Simulation summary

Formula; Theory; Remark; Result
Ta₂B(001) on top of cubic BN(100); r²SCAN+rVV10 with HSE06 band edges; this method failed a lab check: a barrier's change between two metals on one substrate; "n-SBH 2.01 eV; p-SBH 3.78 eV"
Fe(110) in contact with rutile-type GeO₂(110); r²SCAN+rVV10 with HSE06 band edges; -; n-SBH 0.806 eV
P42/mnm CoGa3(111) on P-3m1 CaI2(0001); r²SCAN+rVV10 with HSE06 band edges; this method failed a lab check: a barrier's change between two metals on one substrate; "n-SBH 1.24 eV; p-SBH 3.04 eV"
monolayer MoSe2 on Sb(0001); r²SCAN+rVV10 with HSE06 band edges; this method failed a lab check: a barrier's change between two contacts, against spectra; "n-SBH 0.384 eV; p-SBH 1.42 eV"
InAs(110)–ZrSi₂ interface; r²SCAN with HSE06 band edges; "this method failed a lab check: a barrier's change between two contacts on one III–V crystal; this method failed a lab check: a barrier's change between two nitrides or other such compounds on Si or Ge"; "n-SBH -0.207 eV; p-SBH 0.456 eV"
LuS(100) on top of NaCl(100), lattice match 2; r²SCAN+rVV10 with HSE06 band edges; this method failed a lab check: a barrier's change between two metals on one substrate; "n-SBH 0.770 eV; p-SBH 5.92 eV"
Ag(110) on top of Sr₃BiN(110); r²SCAN+rVV10 with HSE06 band edges; this method failed a lab check: a barrier's change between two metals on one substrate; n-SBH 0.440 eV
RhSi(111) on top of ZnO(0001)A; r²SCAN+rVV10 with HSE06 band edges; this method failed a lab check: a barrier's change between two metals on one substrate; "n-SBH -0.0621 eV; p-SBH 2.58 eV"
cubic TaN(100) on top of Sc₂O₃(100); r²SCAN+rVV10 with HSE06 band edges; this method failed a lab check: a barrier's change between two metals on one substrate; "n-SBH 1.69 eV; p-SBH 4.00 eV"
Fm-3m Al(100) on P43212 ZnP2(001); r²SCAN+rVV10 with HSE06 band edges; this method failed a lab check: a barrier's change between two metals on one substrate; "n-SBH 0.780 eV; p-SBH 1.34 eV"
TiW(111) [bcc (111)] on top of CdCl₂(0001); r²SCAN+rVV10 with HSE06 band edges; this method failed a lab check: a barrier's change between two metals on one substrate; "n-SBH -0.0625 eV; p-SBH 4.92 eV"
P41212 Ti5Si4(100) on F-43m BAs(111)B, fit 3; r²SCAN+rVV10 with HSE06 band edges; this method failed a lab check: a barrier's change between two metals on one substrate; "n-SBH 1.29 eV; p-SBH 0.467 eV"